In3Ga3NAs5 [Pm] | PET-OMat-S (machine-learned potential) | volume 24 Å³/atom
RuNiCu3 [I4mm], -1.6% biaxial strain in the (110) plane | PBEsol | density of states within about 0.2 eV of the Fermi level 1.000 states/eV per atom | energy relative to the unstrained cell 4.531 meV/atom | mean in-plane stress, positive in tension -3.850 GPa
BSi2N [Pmm2] | LAK | density of states within about 0.2 eV of the Fermi level 0.151 states/eV per atom | mean Fermi velocity 9.019 10⁵ m/s
MgCo2O3 [P3m1] | HSE06 | calculated band gap 2.2 eV